With MACE-MPA-0 (machine-learned potential), we obtain for a neutral Si-on-Mg antisite in NiMgSi3 (space group I4mm, tetragonal) (pure-element reservoirs, 25-atom supercell) an E_form of 1.50 eV.